VCoGe [P63/mmc], -2.4% biaxial strain in the (0001) plane by GGA-PBEsol (remark: doubtful: the average over energy may be far from the value at the Fermi level itself, and can even change the other way) => mean density of states in a window of roughly ±0.2 eV centred on EF 1.032 states/eV per atom